{"compound": "Na3Sc3TeS8", "space_group": "R-3m", "method": "r²SCAN", "average electron effective mass [m0]": 1.20}
{"compound": "Li2PbThSe4", "space_group": "P2/m", "method": "r²SCAN+rVV10", "average electron effective mass [m0]": 0.90}
{"compound": "F6PbZn", "space_group": "R-3", "method": "r²SCAN", "average electron effective mass [m0]": 0.67}
{"compound": "C5H9N3O2", "space_group": "P2_1/c", "method": "r²SCAN+rVV10", "average electron effective mass [m0]": 2.20}
{"compound": "C5H12N2O3", "space_group": "P2/c", "method": "r²SCAN+rVV10", "average electron effective mass [m0]": 2.50}
{"compound": "BaH4I2O10·2H2O", "space_group": "C2/c", "method": "r²SCAN", "average electron effective mass [m0]": 0.76}
{"compound": "Mg2S6SbTl3", "space_group": "C2/m", "method": "r²SCAN", "average electron effective mass [m0]": 0.54}
{"compound": "BaCaGe", "space_group": "P4/nmm", "method": "r²SCAN", "average electron effective mass [m0]": 0.18}
{"compound": "Sr3Fe2O5", "space_group": "Immm", "method": "r²SCAN+U", "average electron effective mass [m0]": 0.55}
{"compound": "InNa2ScSe4", "space_group": "P2/m", "method": "r²SCAN", "average electron effective mass [m0]": 0.40}
{"compound": "RbYCdCl6", "space_group": "P-31c", "method": "r²SCAN+rVV10", "average electron effective mass [m0]": 1.10}
{"compound": "AsLuP4", "space_group": "P2_1/m", "method": "r²SCAN", "average electron effective mass [m0]": 0.43}
{"compound": "ClIMn", "space_group": "P2_1/m", "method": "r²SCAN+U+rVV10", "average electron effective mass [m0]": 1.90}
{"compound": "Tl3NdSb2Se6", "space_group": "C2/m", "method": "r²SCAN+rVV10", "average electron effective mass [m0]": 0.20}
{"compound": "Br5CsMnSr", "space_group": "C2/c", "method": "r²SCAN+U+rVV10", "average electron effective mass [m0]": 0.39}
{"compound": "Bi2Rb3S6Y", "space_group": "C2/m", "method": "r²SCAN+rVV10", "average electron effective mass [m0]": 0.63}
{"compound": "HgMn3O7", "space_group": "R-3", "method": "r²SCAN+U", "average electron effective mass [m0]": 1.90}
{"compound": "Br9Cs3GeSn2", "space_group": "P-3m1", "method": "r²SCAN+rVV10", "average electron effective mass [m0]": 0.26}
{"compound": "AgCl8K2U", "space_group": "P2/m", "method": "r²SCAN+U", "average electron effective mass [m0]": 9.30}
{"compound": "Na2NpScTe4", "space_group": "P2/m", "method": "r²SCAN+rVV10", "average electron effective mass [m0]": 0.68}
{"compound": "Li2AgI3", "space_group": "Cc", "method": "r²SCAN+rVV10", "average electron effective mass [m0]": 0.35}
{"compound": "ClIN2Sr4", "space_group": "R-3m", "method": "r²SCAN+rVV10", "average electron effective mass [m0]": 0.53}
{"compound": "CMgN2", "space_group": "R-3m", "method": "r²SCAN", "average electron effective mass [m0]": 0.95}
{"compound": "Ba4FeO30Ta10", "space_group": "Imm2", "method": "r²SCAN+U", "average electron effective mass [m0]": 0.62}